Calculated properties

When the vacancy-oxygen pair (V_Ga–O_As) in zinc-blende gallium arsenide (charge -1, spin 1/2, about Cs symmetry, nucleus: As with 4 Ga at 2.45 to 2.47 Å, 4.16 Å from the atom with the most spin, mean of 2 alike, the higher in isotropic coupling's size of 2 such) is calculated with HSE06 hybrid DFT (remark: the isotropic part lacks core polarization; in a test radical the isotropic part was over 25% off the all-electron value), the ⁷⁵As hyperfine principal component A1 (ordered by increasing magnitude) is -0.18 MHz, the intermediate-magnitude principal value of the ⁷⁵As hyperfine tensor is -0.48 MHz and the ⁷⁵As principal hyperfine coupling constant of largest magnitude is 29.5 MHz.